DFT results

| crystal | system | functional | remark | ²⁷Al isotropic hyperfine coupling constant [MHz] | ²⁷Al anisotropic hyperfine constant b (A∥ = a + 2b) [MHz] |
|---|---|---|---|---|---|
| α-aluminum(III) oxide | nearest-neighbor Cl_O–F_O pair, charge +1, spin 1/2, about C1 symmetry, nucleus: Al with 5 O at 1.80 to 2.20 Å, with the most spin | PBEsol on HSE06 geometries | this charge is never the stable one; the isotropic part lacks core polarization | 611 | 22.1 |
| aluminium nitride | Pd_Al defect, charge +1, spin 1, about C3v symmetry, nucleus: Al with 4 N at 1.87 to 1.93 Å, 3.19 Å from the atom with the most spin, mean of 3 alike | hybrid DFT (HSE06) | the isotropic part lacks core polarization | 3.58 | 0.47 |